HSE06, with r2SCAN's spin-orbit correction predicts that orthorhombic cesium strontium bromide (CsSrBr3) [Pnma] has a theoretical band gap energy Eg of the photodiode material of 5.65 eV.
HSE06, with r2SCAN's spin-orbit correction predicts that CuSbTe2 [Pnma] (wavelength: 940, thickness: 800, diameter: 10, bias: 2.8, gap: HSE06, bands: hse06) has a theoretical band gap energy Eg of the photodiode material of 0.66 eV.
HSE06, with r2SCAN's spin-orbit correction predicts that Na2HgSnSe4 [I-4] (wavelength: 470, thickness: 500, diameter: 20, bias: 1.2, gap: HSE06, bands: semilocal, electron mobility: 150) (remark: with an input set by hand) has a theoretical band gap energy Eg of the photodiode material of 1.88 eV.
HSE06, with r2SCAN's spin-orbit correction gives orthorhombic AgTlSe [Pnma] a theoretical band gap energy Eg of the photodiode material of 0.80 eV.
HSE06, with r2SCAN's spin-orbit correction gives Ruddlesden-Popper ZrBa2O4 a theoretical band gap energy Eg of the photodiode material of 4.60 eV.
HSE06, without spin-orbit coupling predicts that rhombohedral copper aluminum disulfide (CuAlS2) [R-3m] (wavelength: 250, thickness: 2000, diameter: 50, bias: 3, gap: HSE06, bands: semilocal) has a theoretical band gap energy Eg of the photodiode material of 2.55 eV.
HSE06, with r2SCAN's spin-orbit correction gives monoclinic HgMg2Te3 [Cc] a theoretical band gap energy Eg of the photodiode material of 1.78 eV.
HSE06, with r2SCAN's spin-orbit correction predicts that arsenopyrite-type RuAsS (wavelength: 355, thickness: 2000, diameter: 50, bias: 3, gap: HSE06, bands: semilocal) has a theoretical band gap energy Eg of the photodiode material of 1.56 eV.